Q: What does PET-OMat-S (machine-learned potential) give for Pt2Cu3 [R-3m, no. 166]?
A: The elastic constant C44 is 49.10 GPa, the Hill-averaged Poisson ratio is 0.333, the isotropic aggregate VP is 4.376 km/s, the polycrystalline shear wave velocity is 2.192 km/s and the Debye temperature ΘD from the average sound velocity is 306.6 K.

Task: estimate the PET-OMAD-S (machine-learned potential) result for Co2PF [R-3m, no. 166].
Answer: elastic constant C44 11.07 GPa and Hill-averaged Poisson ratio 0.409